Computed values

TiMo3Se2Te6 in P3m1; mBEEF; DOS within ~0.4 eV of E_F: 0.241 states/eV per atom
TaCo2Ni in P4/mmm; r2SCAN+SOC; DOS within ~0.2 eV of E_F: 0.300 states/eV per atom; largest atomic spin magnetic moment: 0.605 μ_B; largest magnitude of the atomic orbital moment μ_L: 0.021 μ_B
InAlPAs in P2221; hybrid DFT (HSE06); theoretical E_g (direct): 1.921 eV
NaTaOCl4 in C2, -1.6% biaxial strain in the (100) plane; DFT (LDA); strain-induced change in total energy: 6.537 meV per atom; half-trace of the in-plane stress tensor (compression negative): -3.159 GPa
Al4N2PAs in I-4; hybrid DFT (HSE06); atomic volume: 15.0 Å³ per atom
MgScIrPt in F-43m; DFT (r2SCAN); formation enthalpy: -0.98 eV/atom
Ti2TaNbCu8 in C2/m, +2% biaxial strain in the (010) plane, other dimensions held; DFT (r2SCAN); min. optical phonon freq. at Γ (imag. as negative): 79.40 cm⁻¹
Ta2Nb7 in C2/m, +1% biaxial strain in the (100) plane; hybrid DFT (HSE06); DOS within ~0.2 eV of E_F: 1.147 states/eV per atom; strain-induced change in total energy: 2.009 meV per atom; half-trace of the in-plane stress tensor (compression negative): 1.059 GPa